Formula	Space group	Case	Theory	Result
CuSb2GaTe5	P3m1, trigonal	-	optB88-vdW	density of states within about 0.2 eV of the Fermi level 0.298 states/eV per atom
MoSTe	R3m	+1% uniaxial strain along [1-100]	PET-OMat-S+D3(BJ) (machine-learned potential)	energy relative to the unstrained cell 0.914 meV/atom; uniaxial stress, positive in tension 1.720 GPa